At the HSE06 on r2SCAN geometries level, a Ga atom (bonded to 4 O; 3.55 Å from the defect) at an O vacancy (charge +2; the missing O was bonded to 1 In and 2 Ga; nearest metals Ga at 1.9 Å, Ga at 2.3 Å, In at 2.5 Å, In at 3.0 Å and Ga at 3.2 Å) in a-InGaZnO (In:Ga:Zn = 2:3:1) (remark: such values missed their lab check; a learned potential made the glass) shows a ⁷¹Ga quadrupolar coupling constant C_Q of -19.5 MHz.

At the HSE06 on r2SCAN geometries level, a Ga atom (bonded to 4 O; 3.65 Å from the defect) at an O vacancy with one H 2.3 Å away (charge -1; as H on metal; the missing O was bonded to 3 In and 1 Ga; the metals nearest to the vacant site are In at 1.9 Å, In at 1.9 Å, Ga at 2.1 Å, In at 2.6 Å and Ga at 3.6 Å) in glassy InGaZnO₄ (remark: such values missed their lab check; a learned potential made the glass; it may ionize in a larger cell; metals trap two of the electrons, and in HSE06 such forms are almost never as stable as charge +1) shows a ⁷¹Ga quadrupolar coupling constant C_Q of 11.9 MHz.

According to r2SCAN meta-GGA, a Ga atom (neighbours O at 1.80, 1.81, 1.84 and 1.89 Å; nearest metal Ga at 3.13 Å; 2.36 Å from the defect) at interstitial H (charge +1; as a hydroxyl; nearest metals Ga at 2.4 Å, Zn at 2.5 Å, Zn at 2.5 Å, Ga at 2.6 Å and Ga at 2.8 Å) in amorphous GaZnO_x (Ga/Zn = 5/1) (remark: such values missed their lab check; a learned potential made the glass) has a ⁷¹Ga quadrupolar coupling constant C_Q of 17.2 MHz and an asymmetry parameter η of the electric field gradient tensor of 0.45.

According to HSE06 on r2SCAN geometries, a Ga atom (bonded to 5 O; 2.83 Å from the defect) at interstitial H (charge -1; as H on metal; nearest metals Ga at 1.6 Å, Ga at 1.8 Å, Ga at 2.8 Å, Ga at 2.8 Å and Ga at 3.0 Å) in glassy Ga₂O₃ (remark: such values missed their lab check; a learned potential made the glass; usually not the lowest form at this charge; includes a lasting rearrangement of the glass) has a ⁷¹Ga quadrupolar coupling constant C_Q of -14.3 MHz.

At the r2SCAN with semicore states level, a Ga atom (bonded to 5 O at 1.89 to 2.07 Å) in amorphous GaZnO_x (Ga/Zn = 2/1) (pristine, quenched model 5) (remark: such values missed their lab check; a learned potential made the glass) shows a ⁷¹Ga quadrupolar coupling constant C_Q of 9.8 MHz.

According to r2SCAN meta-GGA, a Ga atom (bonded to 5 O; 3.70 Å from the defect) at interstitial H (charge +1; as a hydroxyl; nearest metals Zn at 2.3 Å, Zn at 2.4 Å, Zn at 2.4 Å, Zn at 2.6 Å and Ga at 3.6 Å) in amorphous GaZnO_x (Ga/Zn = 1/1) (remark: such values missed their lab check; a learned potential made the glass) has a ⁷¹Ga quadrupolar coupling constant C_Q of 12.2 MHz and an asymmetry parameter η of the electric field gradient tensor of 0.27.

According to HSE06 on r2SCAN geometries, a Ga atom (bonded to 4 O; 2.66 Å from the defect) at interstitial H (charge -1; as a hydroxyl; nearest metals Zn at 2.2 Å, Zn at 2.4 Å, Zn at 2.4 Å, Zn at 2.5 Å and Zn at 2.6 Å) in amorphous Ga-Zn oxide (Ga:Zn = 1:2) (remark: such values missed their lab check; a learned potential made the glass; metals trap two of the electrons, and in HSE06 such forms are almost never as stable as charge +1; includes a lasting rearrangement of the glass) has a ⁷¹Ga quadrupolar coupling constant C_Q of 16.0 MHz.

According to r2SCAN meta-GGA, a Ga atom (bonded to 5 O; 2.83 Å from the defect) at an O vacancy (charge +2; the missing O was bonded to 1 In and 2 Ga; nearest metals Ga at 2.2 Å, Ga at 2.4 Å, Ga at 2.8 Å, Ga at 2.8 Å and In at 2.9 Å) in amorphous InGaO_x (In/Ga = 1/5) (remark: such values missed their lab check; a learned potential made the glass) has a ⁷¹Ga quadrupolar coupling constant C_Q of 12.2 MHz and an asymmetry parameter η of the electric field gradient tensor of 0.51.

At the r2SCAN meta-GGA level, a Ga atom (bonded to 4 O; to 5 O without the defect; 2.47 Å from the defect) at interstitial H (charge -1; as H on metal; nearest metals In at 1.8 Å, Ga at 2.5 Å, Ga at 2.8 Å, Ga at 2.9 Å and Ga at 3.0 Å) in amorphous InGaO_x (In/Ga = 2/1) (remark: such values missed their lab check; a learned potential made the glass; usually not the lowest form at this charge; includes a lasting rearrangement of the glass) shows a ⁷¹Ga quadrupolar coupling constant C_Q of -16.5 MHz and an asymmetry parameter η of the electric field gradient tensor of 0.29.

According to LAK on r2SCAN geometries, a Ga atom (bonded to 5 O; to 4 O without the defect; 3.49 Å from the defect) at an O vacancy (charge +2; the missing O was bonded to 2 Ga and 1 Zn; nearest metals Ga at 1.9 Å, Zn at 2.6 Å, Ga at 2.6 Å, Ga at 3.3 Å and Zn at 3.4 Å) in a-InGaZnO (In:Ga:Zn = 1:3:2) (remark: such values missed their lab check; a learned potential made the glass) has a ⁷¹Ga quadrupolar coupling constant C_Q of -8.8 MHz.

According to HSE06 on r2SCAN geometries, a Ga atom (bonded to 5 O; 3.23 Å from the defect) at an O vacancy holding one H (charge -1; as H on metal; the missing O was bonded to 1 In and 2 Ga; nearest metals Ga at 1.7 Å, Ga at 1.9 Å, In at 2.2 Å, In at 3.2 Å and Ga at 3.5 Å) in amorphous InGaO_x (In/Ga = 1/2) (remark: such values missed their lab check; a learned potential made the glass; the structure isn't a minimum in HSE06; metals trap two of the electrons, and in HSE06 such forms are almost never as stable as charge +1) has a ⁷¹Ga quadrupolar coupling constant C_Q of 12.4 MHz.

According to r2SCAN meta-GGA, a Ga atom (bonded to 4 O; 1.83 Å from the defect) at an O vacancy with one H 2.5 Å away (charge +1; as H on metal; the missing O was bonded to 3 Ga; the metals nearest to the vacant site are Ga at 1.8 Å, Ga at 2.2 Å, Ga at 2.3 Å, Zn at 2.8 Å and Ga at 3.1 Å) in amorphous In-Ga-Zn oxide (In:Ga:Zn = 1:4:1) (remark: such values missed their lab check; a learned potential made the glass) has a ⁷¹Ga quadrupolar coupling constant C_Q of 17.1 MHz and an asymmetry parameter η of the electric field gradient tensor of 0.23.